First-principles data

hexagonal Ti4SiC2Sb (P-6m2), (11-20) surface plane, 4.7 Å film; r2SCAN+SOC; density of states within about 0.2 eV of the Fermi level 0.562 states/eV per atom
Sr2PtNi3Sb4 (P-4m2), neutral Sb-on-Ni antisite (5-fold site), 30-atom cell, from the pure elements; WC (remark: doubtful: it includes the strain energy of another functional's geometry); formation energy 1.25 eV
rhombohedral Ti2Mo3 (R-3m), (11-20) surface plane, 6.6 Å film; GGA-PBEsol; surface energy 2.67 J/m²
monoclinic MgGaAs (C2), (100) surface plane, 3.7 Å film; HSE06; calculated smallest direct gap 0.197 eV
rhombohedral Sc4IrNiCu2 (R-3m), neutral Sc-on-Cu antisite (Sc_Cu), 32-atom cell; r2SCAN+SOC; density of states within about 0.4 eV of the Fermi level 0.670 states/eV per atom
monoclinic NbTeSeI2 (C2/m), isolated sheet, 2 layers; rev-vdW-DF2; electron affinity 4.27 eV
monoclinic Pt5Ag3 (C2/m), Li substituting for Ag (Li_Ag) (site 1 of 2), 1 in 9; r²SCAN; density of states within about 0.4 eV of the Fermi level 0.830 states/eV per atom
trigonal Rh3NiGa2 (P-3m1), (11-20) surface plane, 6.3 Å film; r2SCAN+rVV10; spin polarisation near the Fermi level -29.10 %; largest spin moment on one atom 1.125 μB
monoclinic ordered Ga0.4Al0.6P (C2), (100) surface plane, 12.9 Å film; TASK; calculated smallest direct gap 1.694 eV
ZrNbRu2 (Fm-3m), (110) surface, 9.0 Å film; vdW-DF-C09 (remark: doubtful: it includes the strain energy of another functional's geometry); surface energy 2.42 J/m²
trigonal RbScHgBr6 (P312), (11-20) surface plane, 14.1 Å film; GGA-PBEsol; electron affinity 4.53 eV
orthorhombic copper germanium sulfide (Cu2GeS3) (Fdd2), Se substituting for S (Se_S) (site 1 of 3), 1 in 12; SCAN+rVV10 (remark: doubtful: it includes the strain energy of another functional's geometry); substitution energy 0.49 eV
Bi5SbS3Te6, isolated sheet; HSE06; calculated widest gap near the Fermi level 1.133 eV; calculated gap between filled and empty levels 1.133 eV
L12 Pt3Sn, (111) surface plane, 11.6 Å film; r²SCAN; density of states within about 0.2 eV of the Fermi level 0.732 states/eV per atom
cubic Pd3In (Pm-3m), Fe substituting for Pd (Fe_Pd), 1 in 24; HISS; density of states within about 0.4 eV of the Fermi level 0.296 states/eV per atom; spin polarisation near the Fermi level -4.07 %; net spin moment of the cell 4.147 μB; largest spin moment on one atom 3.694 μB
rhombohedral Ti2ZrMoC4 (R3m), (11-20) surface plane, 4.7 Å film; PBEsol+DMFT; largest lasting moment of a d shell in the paramagnet 0.126 μB; largest instantaneous moment of a d shell 1.734 μB; mass enhancement of the quasiparticles 1.066